Computed values

Within harmonic transition-state theory on rev-vdW-DF2, the transfer of one hydrogen atom from adsorbed CH₃ to the Mo/N-terminated β-Mo₂N(001) surface to leave adsorbed CH₂ (remark: this method missed its lab check on barriers) is found to have a decadic logarithm of the forward rate coefficient in s⁻¹ at 200 °C of 7.4, a decadic logarithm of the forward rate coefficient in s⁻¹ at 300 °C of 8.4, a decadic logarithm of the forward rate coefficient in s⁻¹ at 400 °C of 9.1 and a log10 of the reverse rate coefficient in s⁻¹ per surface site at 300 °C, for unit coverages of the reacting species of 4.9.

the reaction Al(N(CH3)2)(CH3)2* → Al(CH3)2* + N(CH3)2* on Mo(110) was studied in harmonic transition-state theory on optB88-vdW//rev-vdW-DF2 (remark: the same calculation in rev-vdW-DF2 missed its lab check on barriers), where its decadic logarithm of the forward rate coefficient in s⁻¹ at 200 °C equals 7.9, its decadic logarithm of the forward rate coefficient in s⁻¹ at 300 °C equals 8.8, its decadic logarithm of the forward rate coefficient in s⁻¹ at 400 °C equals 9.3, its log10 of the reverse rate coefficient in s⁻¹ per surface site at 300 °C, for unit coverages of the reacting species equals 7.6 and its log10 of the probability of reaction per surface impingement from the gas at 300 °C equals 0.0.

Within harmonic transition-state theory on rev-vdW-DF2, loss of one H atom from adsorbed SiH₂Cl₂ to the surface, forming SiHCl₂* and H*, on Si-terminated NbSi₂(101̄2) (remark: this method missed its lab check on barriers) is found to have a decadic logarithm of the forward rate coefficient in s⁻¹ at 200 °C of 13.0, a decadic logarithm of the forward rate coefficient in s⁻¹ at 300 °C of 13.1, a decadic logarithm of the forward rate coefficient in s⁻¹ at 400 °C of 13.1, a log10 of the reverse rate coefficient in s⁻¹ per surface site at 300 °C, for unit coverages of the reacting species of 9.4 and a log10 of the probability of reaction per surface impingement from the gas at 300 °C of 0.0.

the reaction Ir(acac)3* → Ir(CH3C(O)CC(CH3)O)(acac)2* + H* on Ir(111) precovered with 5.0 O per nm² (1.61 nm² cell, acac: acetylacetonate) was studied in harmonic transition-state theory on r²SCAN+rVV10//rev-vdW-DF2 (remark: the same calculation in rev-vdW-DF2 missed its lab check on clean surfaces' barriers; may be too fast, as any rise to the separated fragments isn't counted), where its decadic logarithm of the forward rate coefficient in s⁻¹ at 200 °C equals 8.7, its decadic logarithm of the forward rate coefficient in s⁻¹ at 300 °C equals 9.4 and its decadic logarithm of the forward rate coefficient in s⁻¹ at 400 °C equals 10.0.

the reaction cyclo[CH(SiCl3)CHCHCHCH]* → cyclo[CH(SiCl2)CHCHCHCH]* + Cl* on Ni/Si-terminated NiSi(010) (axes b < a < c) was studied in harmonic transition-state theory on optB88-vdW//rev-vdW-DF2 (remark: the same calculation in rev-vdW-DF2 missed its lab check on barriers), where its decadic logarithm of the forward rate coefficient in s⁻¹ at 200 °C equals -1.9, its decadic logarithm of the forward rate coefficient in s⁻¹ at 300 °C equals 0.7, its decadic logarithm of the forward rate coefficient in s⁻¹ at 400 °C equals 2.6, its log10 of the reverse rate coefficient in s⁻¹ per surface site at 300 °C, for unit coverages of the reacting species equals -7.5 and its log10 of the probability of reaction per surface impingement from the gas at 300 °C equals -0.1.

Within harmonic transition-state theory on rev-vdW-DF2, the reaction Rh(chd)* + O* → Rh* + cyclo[CH(O)CHCH2CH2CHCH]* on Rh(211) (chd: 1,3-cyclohexadiene) (remark: this method missed its lab check on barriers; the barrier may be too low, as DFT didn't follow the whole path) is found to have a log10 of the forward rate constant in s⁻¹ at 200 °C, per site at unit coverages of -15.1, a log10 of the forward rate constant in s⁻¹ at 300 °C, per site at unit coverages of -10.3, a log10 of the forward rate constant in s⁻¹ at 400 °C, per site at unit coverages of -6.8 and a log10 of the reverse rate coefficient in s⁻¹ per surface site at 300 °C, for unit coverages of the reacting species of 2.6.

Within harmonic transition-state theory on optB88-vdW//rev-vdW-DF2, CH₂ICHO* → CH₂ICO* + H* on Ru(0001) (remark: the same calculation in rev-vdW-DF2 missed its lab check on barriers; a reactant or product has no intact minimum; further bonds break past the saddle) is found to have a decadic logarithm of the forward rate coefficient in s⁻¹ at 200 °C of 12.4, a decadic logarithm of the forward rate coefficient in s⁻¹ at 300 °C of 12.5, a decadic logarithm of the forward rate coefficient in s⁻¹ at 400 °C of 12.7 and a log10 of the probability of reaction per surface impingement from the gas at 300 °C of 0.0.

Within harmonic transition-state theory on optB88-vdW//rev-vdW-DF2, H atom transfer from adsorbed CHCHCHCHCH to the Al-terminated θ-CuAl₂(001) surface, leaving CHCHCCHCH* (remark: the same calculation in rev-vdW-DF2 missed its lab check on barriers) is found to have a decadic logarithm of the forward rate coefficient in s⁻¹ at 200 °C of 3.3, a decadic logarithm of the forward rate coefficient in s⁻¹ at 300 °C of 5.1, a decadic logarithm of the forward rate coefficient in s⁻¹ at 400 °C of 6.4 and a log10 of the reverse rate coefficient in s⁻¹ per surface site at 300 °C, for unit coverages of the reacting species of 4.1.

the elementary step CH₃C(C)CH* → CH₃CCH* + C* on Al₃Sc(111) with mixed Al/Sc termination was studied in harmonic transition-state theory on r²SCAN+rVV10//rev-vdW-DF2 (remark: the same calculation in rev-vdW-DF2 missed its lab check on barriers), where its decadic logarithm of the forward rate coefficient in s⁻¹ at 200 °C equals -2.2, its decadic logarithm of the forward rate coefficient in s⁻¹ at 300 °C equals 0.4 and its decadic logarithm of the forward rate coefficient in s⁻¹ at 400 °C equals 2.2.

Al–Cp bond cleavage in CpAl(N(CH₃)₂)2* yielding Al(N(CH₃)₂)2* and surface-bound Cp on the Al/Rh termination of RhAl(110) was studied in harmonic transition-state theory on RPBE//rev-vdW-DF2 (remark: an earlier saddle may be higher), where its decadic logarithm of the forward rate coefficient in s⁻¹ at 200 °C equals 13.0, its decadic logarithm of the forward rate coefficient in s⁻¹ at 300 °C equals 13.1, its decadic logarithm of the forward rate coefficient in s⁻¹ at 400 °C equals 13.1, its log10 of the reverse rate coefficient in s⁻¹ per surface site at 300 °C, for unit coverages of the reacting species equals 2.0 and its log10 of the probability of reaction per surface impingement from the gas at 300 °C equals -6.8.

Within harmonic transition-state theory on r²SCAN+rVV10//rev-vdW-DF2, the dissociation of adsorbed SiF₃I into adsorbed SiF₂I and adsorbed F on the Ru/Si-terminated (110) surface of CsCl-type RuSi (remark: the same calculation in rev-vdW-DF2 missed its lab check on barriers; only an estimate, as no saddle converged) is found to have a decadic logarithm of the forward rate coefficient in s⁻¹ at 200 °C of 0.6, a decadic logarithm of the forward rate coefficient in s⁻¹ at 300 °C of 2.6, a decadic logarithm of the forward rate coefficient in s⁻¹ at 400 °C of 4.0, a log10 of the reverse rate coefficient in s⁻¹ per surface site at 300 °C, for unit coverages of the reacting species of -3.4 and a log10 of the probability of reaction per surface impingement from the gas at 300 °C of -8.7.

Within harmonic transition-state theory on r²SCAN+rVV10//rev-vdW-DF2, the surface step cyclo[CH(SiCl)CHCHCHCH]* → (Cp)* + SiCl* on the Si-terminated C54-TiSi₂(111) surface (remark: the same calculation in rev-vdW-DF2 missed its lab check on barriers) is found to have a decadic logarithm of the forward rate coefficient in s⁻¹ at 200 °C of 4.0, a decadic logarithm of the forward rate coefficient in s⁻¹ at 300 °C of 5.5 and a decadic logarithm of the forward rate coefficient in s⁻¹ at 400 °C of 6.6.

Within harmonic transition-state theory on RPBE//rev-vdW-DF2, the reaction SiH3SiH2* → SiH3* + SiH2* on Mo/Si-terminated tetragonal MoSi2(110) (remark: an adsorbate has partly split) is found to have a decadic logarithm of the forward rate coefficient in s⁻¹ at 200 °C of 7.0, a decadic logarithm of the forward rate coefficient in s⁻¹ at 300 °C of 8.1 and a decadic logarithm of the forward rate coefficient in s⁻¹ at 400 °C of 8.8.

Within harmonic transition-state theory on optB88-vdW//rev-vdW-DF2, Ni(tmeda)Cl₂* + AlH(CH₃)₂* → Ni(tmeda)Cl* + AlH(CH₃)₂Cl* on the Al/Ni-terminated NiAl(110) surface (tmeda: tetramethylethylenediamine) (remark: the same calculation in rev-vdW-DF2 missed its lab check on barriers; only an estimate, as no saddle converged; further bonds break past the saddle) is found to have a log10 of the forward rate constant in s⁻¹ at 200 °C, per site at unit coverages of 7.8, a log10 of the forward rate constant in s⁻¹ at 300 °C, per site at unit coverages of 8.4, a log10 of the forward rate constant in s⁻¹ at 400 °C, per site at unit coverages of 8.9 and a log10 of the reverse rate coefficient in s⁻¹ per surface site at 300 °C, for unit coverages of the reacting species of 3.1.

Within harmonic transition-state theory on optB88-vdW//rev-vdW-DF2, N(CH₃)₂(ads) → CH₃NCH₂(ads) + H(ads) on Al-terminated γ-TiAl(110) (remark: the same calculation in rev-vdW-DF2 missed its lab check on barriers) is found to have a decadic logarithm of the forward rate coefficient in s⁻¹ at 200 °C of 1.1, a decadic logarithm of the forward rate coefficient in s⁻¹ at 300 °C of 3.2, a decadic logarithm of the forward rate coefficient in s⁻¹ at 400 °C of 4.6 and a log10 of the reverse rate coefficient in s⁻¹ per surface site at 300 °C, for unit coverages of the reacting species of 3.9.

Within harmonic transition-state theory on r²SCAN+rVV10//rev-vdW-DF2, loss of one I atom from adsorbed AlFI₂ to the surface, forming AlFI* and I*, on Al-terminated Al₃Ta(110) (remark: the same calculation in rev-vdW-DF2 missed its lab check on barriers) is found to have a decadic logarithm of the forward rate coefficient in s⁻¹ at 200 °C of 6.7, a decadic logarithm of the forward rate coefficient in s⁻¹ at 300 °C of 7.7, a decadic logarithm of the forward rate coefficient in s⁻¹ at 400 °C of 8.4, a log10 of the reverse rate coefficient in s⁻¹ per surface site at 300 °C, for unit coverages of the reacting species of 12.2 and a log10 of the probability of reaction per surface impingement from the gas at 300 °C of 0.0.

loss of one H atom from adsorbed AlH₃F to the surface, forming AlH₂F* and H*, on Al-terminated Al₃Ti(110) was studied in harmonic transition-state theory on RPBE//rev-vdW-DF2, where its decadic logarithm of the forward rate coefficient in s⁻¹ at 200 °C equals 13.0, its decadic logarithm of the forward rate coefficient in s⁻¹ at 300 °C equals 13.0, its decadic logarithm of the forward rate coefficient in s⁻¹ at 400 °C equals 13.0 and its log10 of the reverse rate coefficient in s⁻¹ per surface site at 300 °C, for unit coverages of the reacting species equals 11.9.

CH₂CH* → C₂H₂* + H* on Cu(111) was studied in harmonic transition-state theory on optB88-vdW//rev-vdW-DF2 (remark: the same calculation in rev-vdW-DF2 missed its lab check on barriers), where its decadic logarithm of the forward rate coefficient in s⁻¹ at 200 °C equals 3.8, its decadic logarithm of the forward rate coefficient in s⁻¹ at 300 °C equals 5.3, its decadic logarithm of the forward rate coefficient in s⁻¹ at 400 °C equals 6.4 and its log10 of the reverse rate coefficient in s⁻¹ per surface site at 300 °C, for unit coverages of the reacting species equals 6.0.